Simulation summary

r²SCAN gives CaSi2 [I41/amd] a ρ_calc of 2.61 g/cm^3, an E_hull (compound itself excluded from the hull) of 24 meV atom⁻¹, a cohesion energy of 4.21 eV atom⁻¹ and a total density of states (TDOS) at EF of 0.25 per eV per atom. In the lab, it shows a density of 2.58 g/cm³ (α-ThSi2 type, high-pressure high-temperature synthesised form, X-ray diffraction).
r²SCAN predicts that Y3GeN2 [P63/mmc] has a ρ_calc of 5.76 g/cm^3, an E_hull (compound itself excluded from the hull) of 106 meV atom⁻¹, a cohesion energy of 5.83 eV atom⁻¹ and a total density of states (TDOS) at EF of 0.18 per eV per atom.
r²SCAN gives LaIrIn4 [Cmcm] a ρ_calc of 9.16 g/cm^3, an E_hull (compound itself excluded from the hull) of -4 meV atom⁻¹, a cohesion energy of 4.02 eV atom⁻¹ and a total density of states (TDOS) at EF of 0.34 per eV per atom.
GGA-PBEsol gives Zr6Ni2N [C2/m] a ρ_calc of 7.19 g/cm^3, an E_hull (compound itself excluded from the hull) of 16 meV atom⁻¹ and a total density of states (TDOS) at EF of 0.75 per eV per atom.
r²SCAN gives La3Cu3Sb4 [I-43d] a ρ_calc of 7.52 g/cm^3, an E_hull (compound itself excluded from the hull) of -5 meV atom⁻¹ and a cohesion energy of 4.32 eV atom⁻¹.
r²SCAN gives Be2Sn2AsP3 [C2] a ρ_calc of 4.29 g/cm^3, an E_hull (compound itself excluded from the hull) of 6 meV atom⁻¹ and a cohesion energy of 3.67 eV atom⁻¹.
r²SCAN predicts that MnCo3B4 [Pm] has a ρ_calc of 7.30 g/cm^3, an E_hull (compound itself excluded from the hull) of 56 meV atom⁻¹, a cohesion energy of 5.55 eV atom⁻¹ and a total density of states (TDOS) at EF of 0.44 per eV per atom.
r²SCAN predicts that HfCuSi [Pnma] has a ρ_calc of 10.01 g/cm^3, an E_hull (compound itself excluded from the hull) of -39 meV atom⁻¹, a cohesion energy of 5.64 eV atom⁻¹ and a total density of states (TDOS) at EF of 0.39 per eV per atom.
r²SCAN+U gives RbKMn2Ga4(PO4)6·4H2O [C2] a ρ_calc of 3.29 g/cm^3 and an E_hull (compound itself excluded from the hull) of -3 meV atom⁻¹.
r²SCAN+rVV10 gives LiPdPb4 [I4/mcm] a ρ_calc of 10.71 g/cm^3, an E_hull (compound itself excluded from the hull) of 9 meV atom⁻¹, a cohesion energy of 3.29 eV atom⁻¹ and a total density of states (TDOS) at EF of 0.39 per eV per atom.
r²SCAN+rVV10 predicts that InSi6Te8 [R-3] has a ρ_calc of 4.84 g/cm^3, an E_hull (compound itself excluded from the hull) of 248 meV atom⁻¹, a cohesion energy of 3.34 eV atom⁻¹ and a total density of states (TDOS) at EF of 0.48 per eV per atom.
r²SCAN gives Sc2NH [P3m1] a ρ_calc of 3.59 g/cm^3, an E_hull (compound itself excluded from the hull) of 58 meV atom⁻¹, a cohesion energy of 5.12 eV atom⁻¹ and a total density of states (TDOS) at EF of 0.42 per eV per atom.